First-principles data

AMSET without the carriers' screening of phonons (r²SCAN's bands fitted to HSE06's, with spin-orbit coupling) run on ordered Cd0.8Zn0.2Se (space group R3m) finished: relative contribution of polar optical phonons to electron scattering in the pure crystal at 900 K = 96 %, ratio of the maximum n-type power factor along the best axis to the worst-axis power factor at the same carrier concentration (AMSET, 900 K) = 1.0, peak n-type thermoelectric power factor S²σ at 900 K along the most favorable axis, from AMSET = 4.5 μW/(cm K²), electrical conductivity at an electron concentration of 10¹⁹ cm⁻³ and 900 K (AMSET) = 127 S/cm, electron drift mobility μ computed using AMSET at a carrier density of 10¹⁹ cm⁻³ and 900 K = 79 cm² V⁻¹ s⁻¹
AMSET without the carriers' screening of phonons (r²SCAN's bands fitted to HSE06's, with spin-orbit coupling) run on ZnGaAsS (space group R3m) finished: relative contribution of polar optical phonons to electron scattering in the pure crystal at 900 K = 94 %, ratio of the maximum n-type power factor along the best axis to the worst-axis power factor at the same carrier concentration (AMSET, 900 K) = 1.1, peak n-type thermoelectric power factor S²σ at 900 K along the most favorable axis, from AMSET = 11.2 μW/(cm K²), electrical conductivity at an electron concentration of 10¹⁹ cm⁻³ and 900 K (AMSET) = 148 S/cm, electron drift mobility μ computed using AMSET at a carrier density of 10¹⁹ cm⁻³ and 900 K = 92 cm² V⁻¹ s⁻¹
AMSET without the carriers' screening of phonons (r²SCAN's bands fitted to HSE06's, with spin-orbit coupling) run on LiZn2F5 (space group Cmcm) finished: relative contribution of polar optical phonons to electron scattering in the pure crystal at 900 K = 99 %, ratio of the maximum n-type power factor along the best axis to the worst-axis power factor at the same carrier concentration (AMSET, 900 K) = 1.3, peak n-type thermoelectric power factor S²σ at 900 K along the most favorable axis, from AMSET = 1.5 μW/(cm K²), electrical conductivity at an electron concentration of 10¹⁹ cm⁻³ and 900 K (AMSET) = 4 S/cm, electron drift mobility μ computed using AMSET at a carrier density of 10¹⁹ cm⁻³ and 900 K = 2 cm² V⁻¹ s⁻¹
AMSET without the carriers' screening of phonons (r²SCAN's bands fitted to HSE06's, with spin-orbit coupling) run on B4 MgSe finished: relative contribution of polar optical phonons to electron scattering in the pure crystal at 900 K = 95 %, ratio of the maximum n-type power factor along the best axis to the worst-axis power factor at the same carrier concentration (AMSET, 900 K) = 1.0, peak n-type thermoelectric power factor S²σ at 900 K along the most favorable axis, from AMSET = 3.8 μW/(cm K²), electrical conductivity at an electron concentration of 10¹⁹ cm⁻³ and 900 K (AMSET) = 48 S/cm, electron drift mobility μ computed using AMSET at a carrier density of 10¹⁹ cm⁻³ and 900 K = 30 cm² V⁻¹ s⁻¹
AMSET without the carriers' screening of phonons (r²SCAN's bands fitted to HSE06's, with spin-orbit coupling) run on ordered Cd0.75Zn0.25S (space group P-43m) finished: relative contribution of polar optical phonons to electron scattering in the pure crystal at 900 K = 94 %, ratio of the maximum n-type power factor along the best axis to the worst-axis power factor at the same carrier concentration (AMSET, 900 K) = 1.0, peak n-type thermoelectric power factor S²σ at 900 K along the most favorable axis, from AMSET = 4.1 μW/(cm K²), electrical conductivity at an electron concentration of 10¹⁹ cm⁻³ and 900 K (AMSET) = 66 S/cm, electron drift mobility μ computed using AMSET at a carrier density of 10¹⁹ cm⁻³ and 900 K = 41 cm² V⁻¹ s⁻¹
AMSET without the carriers' screening of phonons (r²SCAN's bands fitted to HSE06's, with spin-orbit coupling) run on Sr3Al2O6 (space group I4/mmm) finished: relative contribution of polar optical phonons to electron scattering in the pure crystal at 900 K = 100 %, ratio of the maximum n-type power factor along the best axis to the worst-axis power factor at the same carrier concentration (AMSET, 900 K) = 1000, peak n-type thermoelectric power factor S²σ at 900 K along the most favorable axis, from AMSET = 3.8 μW/(cm K²), electrical conductivity at an electron concentration of 10¹⁹ cm⁻³ and 900 K (AMSET) = 4 S/cm, electron drift mobility μ computed using AMSET at a carrier density of 10¹⁹ cm⁻³ and 900 K = 3 cm² V⁻¹ s⁻¹
AMSET without the carriers' screening of phonons (r²SCAN's bands fitted to HSE06's, with spin-orbit coupling) run on ordered CuIn0.5Al0.5S2 (space group I-4) finished: relative contribution of polar optical phonons to electron scattering in the pure crystal at 900 K = 93 %, ratio of the maximum n-type power factor along the best axis to the worst-axis power factor at the same carrier concentration (AMSET, 900 K) = 1.2, peak n-type thermoelectric power factor S²σ at 900 K along the most favorable axis, from AMSET = 6.7 μW/(cm K²), electrical conductivity at an electron concentration of 10¹⁹ cm⁻³ and 900 K (AMSET) = 78 S/cm, electron drift mobility μ computed using AMSET at a carrier density of 10¹⁹ cm⁻³ and 900 K = 49 cm² V⁻¹ s⁻¹
AMSET without the carriers' screening of phonons (r²SCAN's bands fitted to HSE06's, with spin-orbit coupling) run on In6TeO12 (space group R-3) finished: relative contribution of polar optical phonons to electron scattering in the pure crystal at 900 K = 99 %, ratio of the maximum n-type power factor along the best axis to the worst-axis power factor at the same carrier concentration (AMSET, 900 K) = 1.1, peak n-type thermoelectric power factor S²σ at 900 K along the most favorable axis, from AMSET = 2.6 μW/(cm K²), electrical conductivity at an electron concentration of 10¹⁹ cm⁻³ and 900 K (AMSET) = 31 S/cm, electron drift mobility μ computed using AMSET at a carrier density of 10¹⁹ cm⁻³ and 900 K = 19 cm² V⁻¹ s⁻¹
AMSET without the carriers' screening of phonons (r²SCAN's bands fitted to HSE06's, with spin-orbit coupling) run on Cs2SnSe3 (space group C2/m) finished: relative contribution of polar optical phonons to electron scattering in the pure crystal at 900 K = 98 %, ratio of the maximum n-type power factor along the best axis to the worst-axis power factor at the same carrier concentration (AMSET, 900 K) = 7.4, peak n-type thermoelectric power factor S²σ at 900 K along the most favorable axis, from AMSET = 2.5 μW/(cm K²), electrical conductivity at an electron concentration of 10¹⁹ cm⁻³ and 900 K (AMSET) = 1 S/cm, electron drift mobility μ computed using AMSET at a carrier density of 10¹⁹ cm⁻³ and 900 K = 1 cm² V⁻¹ s⁻¹
AMSET without the carriers' screening of phonons (r²SCAN's bands fitted to HSE06's, with spin-orbit coupling) run on ZnBe3Se4 (space group P-43m) finished: relative contribution of polar optical phonons to electron scattering in the pure crystal at 900 K = 96 %, ratio of the maximum n-type power factor along the best axis to the worst-axis power factor at the same carrier concentration (AMSET, 900 K) = 1.0, peak n-type thermoelectric power factor S²σ at 900 K along the most favorable axis, from AMSET = 23.7 μW/(cm K²), electrical conductivity at an electron concentration of 10¹⁹ cm⁻³ and 900 K (AMSET) = 33 S/cm, electron drift mobility μ computed using AMSET at a carrier density of 10¹⁹ cm⁻³ and 900 K = 20 cm² V⁻¹ s⁻¹
AMSET without the carriers' screening of phonons (r²SCAN's bands fitted to HSE06's, with spin-orbit coupling) run on In2MoO6 (space group P42/mnm) finished: relative contribution of polar optical phonons to electron scattering in the pure crystal at 900 K = 99 %, ratio of the maximum n-type power factor along the best axis to the worst-axis power factor at the same carrier concentration (AMSET, 900 K) = 3.7, peak n-type thermoelectric power factor S²σ at 900 K along the most favorable axis, from AMSET = 4.7 μW/(cm K²), electrical conductivity at an electron concentration of 10¹⁹ cm⁻³ and 900 K (AMSET) = 7 S/cm, electron drift mobility μ computed using AMSET at a carrier density of 10¹⁹ cm⁻³ and 900 K = 4 cm² V⁻¹ s⁻¹
AMSET without the carriers' screening of phonons (r²SCAN's bands fitted to HSE06's, with spin-orbit coupling) run on chalcopyrite MgSiP2 (space group I-42d) finished: relative contribution of polar optical phonons to electron scattering in the pure crystal at 900 K = 92 %, ratio of the maximum n-type power factor along the best axis to the worst-axis power factor at the same carrier concentration (AMSET, 900 K) = 1.5, peak n-type thermoelectric power factor S²σ at 900 K along the most favorable axis, from AMSET = 27.2 μW/(cm K²), electrical conductivity at an electron concentration of 10¹⁹ cm⁻³ and 900 K (AMSET) = 72 S/cm, electron drift mobility μ computed using AMSET at a carrier density of 10¹⁹ cm⁻³ and 900 K = 45 cm² V⁻¹ s⁻¹